Computed values

Within r²SCAN, TiVP (#62) is found to have a volume-normalised absorption cross-section of a small spherical particle in water over 400–700 nm of 13 μm²/μm³ and a volume-normalised absorption cross-section of a small spherical particle in water over 700–1350 nm of 4.5 μm²/μm³. Within r²SCAN, Y3Cu11Si4 (#194) is found to have an Y 4d orbital occupancy per atom of 2.5, an yttrium 4d band centre (filled states only, Fermi level at zero) of -2.78 eV, a Cu 3d orbital occupancy per atom of 9.7, a copper 3d band centre (filled states only, Fermi level at zero) of -3.43 eV, a Si 3p orbital occupancy per atom of 3.4 and a silicon 3p band centre (filled states only, Fermi level at zero) of -3.62 eV. CsLuFeO3 (#63) was studied in HSE06, where its calculated energy band gap equals 2.51 eV. Within r²SCAN+rVV10, C13H10CuN2O6 (#2) is found to have a local magnetic moment on Cu of 0.66 μB. Na3CaEu2BiSb2 (Amm2) was studied in r²SCAN+rVV10, where its effective electron mass in the a direction equals 0.097 m0, its electron effective mass along c equals 1.1 m0 and its conduction-band effective mass along b equals 2.7 m0. C15H10Br2O (#2) was studied in r²SCAN+rVV10, where its Bader volume averaged over C sites equals 11.0 Å^3, its Bader volume averaged over H sites equals 5.9 Å^3, its Bader volume averaged over O sites equals 16.3 Å^3 and its Bader volume averaged over Br sites equals 36.4 Å^3. BaSn2F6 (#15) was studied in r²SCAN, where its CBM effective mass equals 1.30 m0. Fe2Rh4GaAl (#123) was studied in r²SCAN, where its heat of formation equals -0.64 eV per atom. Within r²SCAN+U, CaFeO(AsO4) (#19) is found to have a principal EFG component Vzz at the Ca site of -4.16 ×10²¹ V/m², an electric field gradient asymmetry η at the calcium nucleus of 0.65, a magnitude of the Ca quadrupole coupling constant of 4.10 MHz, a Ca NQR frequency ν_NQR (highest line) of 0.840 MHz, a principal EFG component Vzz at the Fe site of -17.8 ×10²¹ V/m² and an electric field gradient asymmetry η at the iron nucleus of 0.04. LaPt2In3 (P6/mmm) was studied in r²SCAN, where its bulk modulus B equals 105 GPa. Within r²SCAN, BaLa2O4 (#63) is found to have an O 2p orbital occupancy per atom of 4.9 and a centre of gravity of the occupied O 2p states with respect to the top of the valence band of -1.14 eV. LiBeN (#14) was studied in r²SCAN, where its bulk modulus B equals 99 GPa. Mg3Ag4Al4 (Immm) was studied in r²SCAN, where its principal EFG component Vzz at the Al site equals -0.96 ×10²¹ V/m², its electric field gradient asymmetry η at the aluminum nucleus equals 0.46, its magnitude of the Al quadrupole coupling constant equals 3.39 MHz and its Al NQR frequency ν_NQR (highest line) equals 0.978 MHz. C8H10O3 (P21) was studied in HSE06, where its calculated energy band gap equals 3.43 eV. La2AgAl (#25) was studied in r²SCAN, where its average volume per atom equals 26.7 A^3/atom. Sc2TiPd5 (#55) was studied in r²SCAN, where its unscreened plasma energy of the conduction electrons equals 3.07 eV, its unscreened plasma energy (minimum over polarisation directions) equals 2.77 eV, its energy of the lowest plasmon mode equals 10.20 eV, its αs (opaque sample) equals 45 %, its visible transmittance T_vis at a film thickness of 10 nm equals 27 % and its width of the hyperbolic region equals 0.00 eV. GdInI (#164) was studied in r²SCAN+rVV10, where its heat of formation equals -1.03 eV per atom. Sc6GaTe3S2 (C2/m) was studied in r²SCAN, where its worst-axis ρ0λ equals 54.8 ×10⁻¹⁶ Ω m². Within HSE06, NpN2 (#225) is found to have a calculated energy band gap of 0.00 eV. Within r²SCAN+rVV10, C9H12N2O3 (#2) is found to have a me* (5° from [01−1]) of 4.8 m0, a me* (4° from [011]) of 14 m0 and an electron effective mass at 5° from the normal to the bc plane of 22 m0. Within r²SCAN, YMo2Fe2 (#139) is found to have an average interband ε₂ between 800 and 2500 nm of 36. Sr3Ag2Al9 (#71) was studied in r²SCAN, where its worst-axis ρ0λ equals 44.6 ×10⁻¹⁶ Ω m². BaRh2Al3 (#63) was studied in r²SCAN, where its free-carrier plasma frequency equals 3.11 eV, its square root of the mean-square Fermi velocity equals 3.98 ×10⁵ m/s, its λ × ρ0 equals 21.8 ×10⁻¹⁶ Ω m², its smallest principal plasma frequency equals 2.84 eV, its largest principal plasma frequency equals 3.26 eV and its ρ × λ (best axis) equals 20.0 ×10⁻¹⁶ Ω m². BaPdZn2Ga (P4/mmm) was studied in r²SCAN, where its density of electronic states at εF equals 0.60 per eV per atom.